DFT results

Calculations on the reaction [C2H3O2]* + Ru(tmm)(CO)3 → [C2H3O2]Ru(tmm)(CO)2* + CO (Ru(tmm)(CO)3 = tricarbonyl(trimethylenemethane)ruthenium) at a full inhibitor layer of acetic acid (bound by AcOH + OH* → C2H3O2* + H2O; 5.4 per nm²), less one molecule per cell, on amorphous Al₂O₃ surface bearing 7.2 OH groups per nm² (1.11 nm² cell) with optB88-vdW//r²SCAN+rVV10 (remark: not checked against measurements; an unconfirmed saddle; one patch of a glass that a learned potential made; the reference layer relaxed to a lower form; the slab has a lower form) yield a TS energy relative to separated reactants of 1.14 eV and an energy barrier with respect to the adsorbed state of 1.91 eV.